Crystal, Space group, Functional, Modulus of rigidity (G) [GPa], Elastic modulus [GPa]
hexagonal ZrRhSi, P-62m, PBEsol, 96, 247